Computed values

Ir1 La2 O7 Y1 (Ama2, No. 40) was studied in HSE06 (remark: doubtful: it includes the strain energy of another functional's geometry), where its energy of mixing from La3IrO7 and Y3IrO7 in the Cmcm structure equals -6.082 meV/atom.